Q: What does HSE03 give for orthorhombic perovskite barium metatitanate?
A: The calculated band gap is 3.33 eV.
In experiments on BaTiO3 (P4mm), the band gap is 3.05 eV (approximate value).